Computed values

Sc4ZrO (C2/c) was studied in r²SCAN, where its calculated density equals 3.99 g/cm3, its decomposition energy (negative if stable) equals 25 meV atom⁻¹, its E_coh equals 5.16 eV/atom and its total DOS at the Fermi energy equals 0.92 per eV per atom. the Ba₃Zr–amorphous ZrO₂ interface was studied in r²SCAN (remark: a learned potential made the glass; this method failed a lab check: effective work function on HfO₂), where its Φm,eff equals 3.53 eV. the Zr/InAlP₂(001) metal-semiconductor junction was studied in r²SCAN, where its specific interface energy γi equals -1.72 J m⁻². MgF₂(100) [P4₂/mnm] deposited on CaTiO₃(001) [Pnma] was studied in r²SCAN+rVV10, where its work of separation W_sep equals 1.75 J m⁻², its shortest nearest-neighbour distance across the interface equals 2.01 Å and its interfacial dipole equals 1.41 eV.